Calculated properties

## CoNiRh<sub>4</sub>S<sub>8</sub> (F-43m)
GGA-PBE results
calculated band gap: 0.00 eV

## delafossite ScCuO<sub>2</sub> (R-3m), +2.25% shear strain between [11-20] and [1-100]
CHGNet 0.3.0 (machine-learned potential) results
energy relative to the unstrained cell: 0.852 meV/atom
shear stress: 0.948 GPa